Computed values

With r²SCAN+rVV10, we obtain for the reaction Al(CH3)* + F* + Al(CH3)3(g) → Al(CH3)2* + AlF(CH3)2(g) at the added Al atom (originally bonded to 5 F) on α-AlF3 (01-12) surface with one additional AlF3 unit on it (A = 1.92 nm² per surface cell) (remark: not checked against measurements) a reaction energy of the ligand's uptake of 0.34 eV.
With rev-vdW-DF2//r²SCAN+rVV10, we obtain for the reaction Al(OCH3)* + F* + CH3OH(g) → Al(OCH3)2* + HF(g) at a top Al atom (originally bonded to 2 O and 2 F) on amorphous Al2O3 (7.2 F nm⁻²) (A = 1.11 nm² per surface cell) (remark: not checked against measurements; one patch of a glass that a learned potential made; the surface is metastable, as it has a lower form) a reaction energy of the ligand's uptake of 0.41 eV.
Calculations on the reaction Hf* + HCOOH(g) → Hf(HCOO)* + H* (on O) at a top Hf atom (originally bonded to 6 O) on bare monoclinic HfO2(-111) (1.31 nm² cell) with ωB97M-V//r²SCAN+rVV10 (remark: not checked against measurements) yield a reaction energy of the ligand's uptake of -3.02 eV.
Calculations on the reaction Hf(HCOO)3* + F* + HCOOH(g) → Hf(HCOO)4* + HF(g) at a top Hf atom (originally bonded to 6 F) on HfF4(100) (1.52 nm² cell) with ωB97M-V//r²SCAN+rVV10 (remark: not checked against measurements; a state may be metastable) yield a reaction energy of the ligand's uptake of 0.57 eV.